Computed values

Task: estimate the r2SCAN+rVV10 result for orthorhombic Cd₂SeTe(110) surface (Pmc2₁) (film thickness 11.5 Å).
Answer: conduction band minimum below the vacuum level 4.18 eV

Task: estimate the HISS result for a Ta_Ti center in tetragonal Ti₂In₃ (P4/m) (on 1 of 12 sublattice sites).
Answer: density of states within about 0.4 eV of the Fermi energy 0.369 states/eV per atom